La2Hf2O5S2 (I4/mmm), temperature: 300, mass of: O, mass: 128.0 by Boltzmann equation in r2SCAN, with O's mass set to 128 → directionally averaged κL at 300 K from the r2SCAN phonon BTE with one element's mass altered 6.08 W/(m·K), largest eigenvalue of κ_lat (r2SCAN, phonon BTE, T = 300 K, one element's mass altered) 7.65 W/(m·K), lowest directional κL at 300 K (r2SCAN, phonon BTE, mass of one element altered) 2.94 W/(m·K), ratio of maximum to minimum directional lattice thermal conductivity at 300 K from the Boltzmann transport equation with r2SCAN and an altered atomic mass for one element 2.60, r2SCAN BTE isotope-pure κph at T = 300 K, averaged over directions, with one element assigned a different mass 6.10 W/(m·K), average phonon linewidth-to-frequency ratio at 300 K from the r2SCAN Boltzmann transport equation with the mass of one element modified 1.29 %
orthorhombic inverse perovskite Sr₃SiO, temperature: 300, mass of: Si, mass: 72.6 by Boltzmann equation in r2SCAN, with Si's mass set to 72.6 → directionally averaged κL at 300 K from the r2SCAN phonon BTE with one element's mass altered 1.98 W/(m·K), largest eigenvalue of κ_lat (r2SCAN, phonon BTE, T = 300 K, one element's mass altered) 2.06 W/(m·K), lowest directional κL at 300 K (r2SCAN, phonon BTE, mass of one element altered) 1.86 W/(m·K), ratio of maximum to minimum directional lattice thermal conductivity at 300 K from the Boltzmann transport equation with r2SCAN and an altered atomic mass for one element 1.11, r2SCAN BTE isotope-pure κph at T = 300 K, averaged over directions, with one element assigned a different mass 1.99 W/(m·K), average phonon linewidth-to-frequency ratio at 300 K from the r2SCAN Boltzmann transport equation with the mass of one element modified 2.83 %
Ca₂OS (#59), temperature: 300, mass of: Ca, mass: 24.3 by Boltzmann equation in r2SCAN, with Ca's mass set to 24.3 → directionally averaged κL at 300 K from the r2SCAN phonon BTE with one element's mass altered 8.89 W/(m·K), largest eigenvalue of κ_lat (r2SCAN, phonon BTE, T = 300 K, one element's mass altered) 11.72 W/(m·K), lowest directional κL at 300 K (r2SCAN, phonon BTE, mass of one element altered) 5.99 W/(m·K), ratio of maximum to minimum directional lattice thermal conductivity at 300 K from the Boltzmann transport equation with r2SCAN and an altered atomic mass for one element 1.96, r2SCAN BTE isotope-pure κph at T = 300 K, averaged over directions, with one element assigned a different mass 9.04 W/(m·K), average phonon linewidth-to-frequency ratio at 300 K from the r2SCAN Boltzmann transport equation with the mass of one element modified 1.36 %
K2Sb4O11 (C2/m), temperature: 300, mass of: K, mass: 132.9 by Boltzmann equation in r2SCAN, with K's mass set to 132.9 → directionally averaged κL at 300 K from the r2SCAN phonon BTE with one element's mass altered 1.16 W/(m·K), largest eigenvalue of κ_lat (r2SCAN, phonon BTE, T = 300 K, one element's mass altered) 1.34 W/(m·K), lowest directional κL at 300 K (r2SCAN, phonon BTE, mass of one element altered) 0.81 W/(m·K), ratio of maximum to minimum directional lattice thermal conductivity at 300 K from the Boltzmann transport equation with r2SCAN and an altered atomic mass for one element 1.67, r2SCAN BTE isotope-pure κph at T = 300 K, averaged over directions, with one element assigned a different mass 1.17 W/(m·K), average phonon linewidth-to-frequency ratio at 300 K from the r2SCAN Boltzmann transport equation with the mass of one element modified 5.53 %